Simulation summary

crystal	functional	remark	d(Cu)_min at the bottom of the step [Å]	Bader charge at the foot of the step [e]	magnitude of the Hirshfeld spin moment at the step's foot [Bohr magnetons]
single Ta atom adsorbed at the B step edge (triangular microfacet) of Cu(111)	r2SCAN+rVV10	the adatom is metastable, as it's lower once it enters or rearranges the surface; functionals disagree on its spin	2.46	0.85	1.05